Calculated properties

Within SCAN, ordered Mg1.75Cd0.25Si (space group P-43m) is found to have a reflectance at 589 nm of 46.96 %, a 589 nm refractive index of 5.320, an Im(ñ) at 589 nm of 0.421, a 193 nm refractive index of 0.504 and an Im(ñ) at 193 nm of 2.204. RuSbAs (space group P2_1/c) was studied in TM (remark: doubtful: the gap is so narrow that the bands may be inverted), where its orientationally averaged effective hole mass (harmonic average) equals 0.531 m₀. Ca3Ta3WN7Cl (space group R3m) (far pair) was studied in r2SCAN+SOC (remark: doubtful: it includes the strain energy of another functional's geometry), where its defect–defect interaction energy (negative if attractive) equals 0.011 eV. A (100)-oriented film of AgBS2 (about 13 Å thick (on the ordered crystal's own axes), with O for the outermost S) was studied in SCAN+rVV10, where its electron affinity (EA) equals 4.20 eV. Within SevenNet-0 (machine-learned potential), a (001)-oriented V11Ir surface (space group Immm) (6.2 Å film) is found to have a surface energy γ of 2.75 J/m². Within BEEF-vdW, a (001)-oriented film of Ni2Al5 (about 10 Å thick, with Ti for the outermost Al) is found to have a WF of 4.09 eV. Within r2SCAN, a neutral vacancy on the palladium sublattice (VPd) (next to 10 Co and 2 Pd) in Co5Pd3 (space group I4/mmm) (32-atom cell) is found to have a DOS within ~0.4 eV of E_F of 0.833 states/eV per atom, a spin polarization P close to the Fermi level of -68.35 %, a M_tot per cell of 43.55 Bohr magnetons and a maximum local spin moment of 2.138 Bohr magnetons. Within PBEsol, ordered ZnGa1.5In1.5 (space group C2/m) is found to have a volume per atom of 19.8 A^3/atom.